First-principles data

compound, space group, case, theory, remark, result, observed
potassium cuprate(III), "Cmcm, No. 63", -, r2SCAN0, -, computed band-gap energy 3.97 eV, -
Co2ZrSi2, "I4/mmm, No. 139", "ε_[110] = -2.25%, uniaxial", DFT (PBEsol), -, min. optical phonon freq. at Γ (imag. as negative) 171.9 cm-1, -
GdYP2, "R-3m, No. 166", -, PET-OMat-S (machine-learned potential), without LO-TO splitting, top zone-centre optical mode 292 cm-1, -
Ag2PbSnTe4, I-4, +1.6% biaxial strain in the (001) plane, DFT (PBEsol), -, volume 35.9 Å³ per atom, -
Pt4Bi7Sb, "R3, No. 146", -, MACE-MPA-0 (machine-learned potential), -, formation enthalpy -0.29 eV atom⁻¹, -
ordered Mg0.25Cd0.5Zn0.25O, "P3m1, No. 156", -, DFT (PBEsol), without LO-TO splitting, top zone-centre optical mode 575 cm-1, -
SnGe2C3, "Imm2, No. 44", -, DFT (PBEsol), -, ε(0) 12.1, -
Sc2H3P3O9, "P63/m, No. 176", (0001) in-plane biaxial strain of -1.5%, DFT (PBE), -, strain perpendicular to the (0001) plane 0.329 %, -
LuScSi2O7, "C2, No. 5", -, PBE0, -, computed band-gap energy 7.40 eV, -
NiTaNbMo3, "Cmm2, No. 35", -, DFT-LDA, -, computed band-gap energy 0.00 eV, -
TiWVC2, "R3m, No. 160", -, DFT (r2SCAN), -, mean density of states in a window of roughly ±0.2 eV centred on E_F 0.414 states/eV per atom, -
ordered InTe0.5Se0.5, "Cm, No. 8", "Cm configuration, 56% heteroatomic pairs", MACE-MPA-0+D3(BJ) (machine-learned potential), -, formation enthalpy -0.38 eV atom⁻¹, -
1T-palladium ditelluride, -, "ε_[1-100] = +1%, uniaxial", DFT (r2SCAN), -, computed band-gap energy 0.00 eV, "unstrained PdTe2 (C6, P-3m1): band gap 0 eV (a metal, no gap)"
Al2Ti, "Fm-3m, No. 225", -, PET-OMat-S (machine-learned potential), -, isotropic aggregate V_P 5.784 km s⁻¹; S-wave velocity of the polycrystalline material 2.313 km s⁻¹; θ_D^el 287.9 K, -
YScAlInN4, "Cm, No. 8", "ε_[001] = +2.4%, uniaxial", rSCAN, -, conduction-band effective mass 0.46 m_e, -
YCoTeSe, "P3m1, No. 156", -, DFT-LDA, -, ρ 7.517 g/cm3; mean distance to the closest neighbouring atom 2.574 Å; unit-cell edge length a 3.755 Å; unit-cell edge length c 6.413 Å; average of the 7 shortest interatomic distances from the Y site 2.939 Å, -
NbCoPtSi3, "Pmc21, No. 26", -, DFT (PBE), -, formation enthalpy -0.51 eV atom⁻¹, -
ordered Si0.5Ge0.5O2, "Cmmm, No. 65", -, DFT (PBEsol), -, computed minimum direct band gap 2.567 eV, -
Zr2Ti2VN5, "R-3m, No. 166", -, r2SCAN+rVV10, -, mean density of states in a window of roughly ±0.2 eV centred on E_F 0.458 states/eV per atom, -
Li2PdCd, "Fm-3m, No. 225", in the Li2PdAg lattice, PET-MAD-S 1.6 (machine-learned potential), -, min. optical phonon freq. at Γ (imag. as negative) 115.9 cm-1, -
ordered Ta0.5Nb0.5N, "Pmm2, No. 25", (010) in-plane biaxial strain of +2%, DFT (PBE), -, volume 11.3 Å³ per atom, -
CoIn2Ni, P4/mmm, -, DFT (PBE), -, mean density of states in a window of roughly ±0.2 eV centred on E_F 0.560 states/eV per atom; spin polarisation in the vicinity of the Fermi level -20.66 %; largest atomic spin magnetic moment 0.886 μB, -
Ge8S3Se5, C2/m, at 1 GPa, DFT (PBEsol), -, volume 20.3 Å³ per atom, -
CuBiOTe, P4/nmm, -0.5% biaxial strain in the (001) plane, MS2, -, volume 18.9 Å³ per atom, -
ordered Hf0.5Ti0.5Se2, "P-3m1, No. 164", "ε_[11-20] = +2%, uniaxial", r2SCAN+D3(BJ), -, ΔE vs. the undeformed cell 3.128 meV atom⁻¹; applied uniaxial stress (σ > 0 for tension) 2.232 GPa, -
GaAlNAs, "Pm, No. 6", -, DFT (PBE), -, volume 16.6 Å³ per atom, -
Y4Bi3Sb, Pm-3m, +3% shear strain between [110] and [001], DFT (r2SCAN), -, min. optical phonon freq. at Γ (imag. as negative) 52.06 cm-1, -
LuCo2F8, "I-42m, No. 121", -, PBE+U, -, formation enthalpy -3.03 eV atom⁻¹, -
scandium orthoaluminate, "Imma, No. 74", -, AM05, doubtful: it includes the strain energy of another functional's geometry, formation enthalpy -3.27 eV atom⁻¹, -
CoNiSi4, R-3m, -, r2SCAN+rVV10, -, mean density of states in a window of roughly ±0.2 eV centred on E_F 0.162 states/eV per atom, -
cubic monostrontium ruthenate, "Pm-3m, No. 221", 3 GPa, DFT (PBE), not the ground state, unit-cell edge length a 3.947 Å; ρ 6.390 g/cm3; mean distance to the closest neighbouring atom 2.137 Å; shortest Sr nearest-neighbour distance 2.791 Å; d_max from Sr to its first coordination shell 2.791 Å; volumetric change -1.848 %, "SrRuO3 (orthorhombic, Pnma) at ambient pressure: density 6.484 g/cm³"
IrCo3Si8, "Cmmm, No. 65", -, DFT-LDA, -, mean density of states in a window of roughly ±0.4 eV centred on E_F 0.323 states/eV per atom, -